Calculated properties

Compound & Symmetry & Case & Functional & Remark & Average defect scattering rate of 0.5 THz phonons from the force-constant difference alone [ns⁻¹] & Average defect scattering rate of 1 THz phonons from the force-constant difference alone [ns⁻¹] & Average defect scattering rate of 1.5 THz phonons from the force-constant difference alone [ns⁻¹] & Average defect scattering rate of 2 THz phonons from the force-constant difference alone [ns⁻¹] & Average defect scattering rate of 3 THz phonons from the force-constant difference alone [ns⁻¹] \\
\hline
zinc-blende GaP & F-43m & Sb on P's site, neutral, 1e20 defects/cm³ & PBEsol (partly with r²SCAN force constants) + T-matrix and Boltzmann transport & the same calculation in r2SCAN missed its lab check & 0.0016 & 0.031 & 0.27 & 2.4 & 30 \\